Computed values

According to DFT-r2SCAN, scheelite-type BaMoO4 in I41/a has an electronic permittivity of 3.38, a lowest optical vibration at Γ of 77 cm⁻¹, a highest vibration at Γ, with the longitudinal shift of 910 cm⁻¹ and a mean frequency of the polar vibrations of 125 cm⁻¹.

At the DFT-HSE06 level, orthorhombic SrV2O6 in Pnma shows an electronic permittivity of 3.86, a lowest optical vibration at Γ of 61 cm⁻¹ and a highest vibration at Γ, with the longitudinal shift of 1108 cm⁻¹.

According to DFT-HSE06, trigonal BaTa2O6 in P-31m has an electronic permittivity of 3.50, a lowest optical vibration at Γ of 34 cm⁻¹ and a highest vibration at Γ, with the longitudinal shift of 786 cm⁻¹.

At the DFT-r2SCAN level, trigonal BiGaTeO6 in P312 shows an electronic permittivity of 4.64, a lowest optical vibration at Γ of 102 cm⁻¹ and a highest vibration at Γ, with the longitudinal shift of 731 cm⁻¹.

At the DFT-r2SCAN level, monoclinic BaSnO3 in C2/c shows an electronic permittivity of 3.23, a lowest optical vibration at Γ of 62 cm⁻¹ and a highest vibration at Γ, with the longitudinal shift of 760 cm⁻¹. Experiment gives BaSnO3 (cubic perovskite, Pm-3m) an electronic permittivity of 3.3 (single crystal).

At the DFT-HSE06 level, spinel MnGa2O4 shows an electronic permittivity of 3.73, a lowest optical vibration at Γ of 138 cm⁻¹ and a highest vibration at Γ, with the longitudinal shift of 713 cm⁻¹.

At the DFT-r2SCAN level, Ba2ZnTeO6 in Fm-3m shows an electronic permittivity of 4.26, a lowest optical vibration at Γ of 125 cm⁻¹ and a highest vibration at Γ, with the longitudinal shift of 704 cm⁻¹.

According to DFT-r2SCAN, monoclinic Zn2HfO4 in C2/m has an electronic permittivity of 3.90, a lowest optical vibration at Γ of 84 cm⁻¹ and a highest vibration at Γ, with the longitudinal shift of 737 cm⁻¹.

At the DFT-r2SCAN level, TaNbO2N2 in C2/m shows an electronic permittivity of 7.27, a lowest optical vibration at Γ of 68 cm⁻¹ and a highest vibration at Γ, with the longitudinal shift of 1021 cm⁻¹.

According to DFT-r2SCAN, orthorhombic Ca7MgPt24O48 in Cmmm has an electronic permittivity of 10.89, a lowest optical vibration at Γ of 61 cm⁻¹ and a highest vibration at Γ, with the longitudinal shift of 728 cm⁻¹.

According to DFT-HSE06, orthorhombic Ca2BiVO6 in Cmc21 has an electronic permittivity of 3.58, a lowest optical vibration at Γ of 73 cm⁻¹ and a highest vibration at Γ, with the longitudinal shift of 896 cm⁻¹.

According to HSE06, on the structure from r2SCAN, orthorhombic Ac3CoO6 in Cmc21 has an electronic permittivity of 3.96.

According to DFT-r2SCAN, ZrMo2O8 in P-3m1 has an electronic permittivity of 3.89.

According to B3LYP, monoclinic La7Ag8GaO16 in Cm has an electronic permittivity of 4.07, a lowest optical vibration at Γ of 29 cm⁻¹ and a highest vibration at Γ, with the longitudinal shift of 639 cm⁻¹.

At the DFT-HSE06 level, orthorhombic MgVO3 in Cmcm shows an electronic permittivity of 2.97, a lowest optical vibration at Γ of 102 cm⁻¹ and a highest vibration at Γ, with the longitudinal shift of 1109 cm⁻¹.

At the DFT-r2SCAN level, AuScO2 in P63/mmc shows an electronic permittivity of 6.61, a lowest optical vibration at Γ of 46 cm⁻¹ and a highest vibration at Γ, with the longitudinal shift of 696 cm⁻¹.

At the DFT-r2SCAN level, monoclinic HfW2O8 in C2/m (remark: relaxed again to a c axis 8% longer than its try's) shows an electronic permittivity of 3.66 and a lowest optical vibration at Γ of 42 cm⁻¹.

According to DFT-r2SCAN, orthorhombic CaY2O4 in Pnma has an electronic permittivity of 3.92, a lowest optical vibration at Γ of 63 cm⁻¹ and a highest vibration at Γ, with the longitudinal shift of 660 cm⁻¹.

At the DFT-r2SCAN level, orthorhombic ZrSnO4 in Cmmm shows an electronic permittivity of 4.32, a lowest optical vibration at Γ of 125 cm⁻¹, a highest vibration at Γ, with the longitudinal shift of 764 cm⁻¹ and a mean frequency of the polar vibrations of 266 cm⁻¹.

At the HSE06, on the structure from r2SCAN+U level, monoclinic CaNiSi2O6 in C2/c shows an electronic permittivity of 3.03.

According to DFT-r2SCAN, thortveitite-type Sc2Ge2O7 has an electronic permittivity of 3.58, a lowest optical vibration at Γ of 32 cm⁻¹ and a highest vibration at Γ, with the longitudinal shift of 1078 cm⁻¹.

According to HSE06, on the structure from r2SCAN, tetragonal CaMo2O4 in I-4m2 has an electronic permittivity of 6.32.

At the DFT-HSE06 level, BaV2O6 in C222 shows an electronic permittivity of 3.36, a lowest optical vibration at Γ of -13 cm⁻¹ and a highest vibration at Γ, with the longitudinal shift of 1052 cm⁻¹.

According to DFT-r2SCAN, pyrite-type MgSe2 in Pa-3 has an electronic permittivity of 6.48.